Simulation summary

crystal; case; method; remark; ΔγGB (specific resistance change from the clean GB) [fΩ m²]; resistance–area product (RA) [fΩ m²]; average electron reflection coefficient [%]; Landauer conductance divided by cross-sectional area [×10¹⁵ S/m²]
sulfur-containing Σ = 13 (431)[1̄11] symmetrical tilt boundary in body-centred cubic Mo; interstitial, 0.99 solute atoms per nm²; PBEsol + Landauer transport; "the same calculation in r2SCAN missed its lab check on pure metals' clean boundaries; may not be converged"; 0.051; 0.821; 50.2; 0.6116
hcp-Ru (213̄1) twin boundary (solute: W); substituting for Ru, 1.07 solute atoms per nm²; PBEsol + Landauer transport; "the same calculation in r2SCAN missed its lab check on pure metals' clean boundaries; may not be converged"; 0.022; 0.789; 54.4; 0.6892
S at the Σ11 (332)[1-10] symmetric tilt grain boundary in fcc Cu; interstitial, 3.34 solute atoms per nm²; LAK + Landauer transport; "the same calculation in r2SCAN missed its lab check on pure metals' clean boundaries; may not be converged"; 0.294; 0.480; 35.0; 0.7286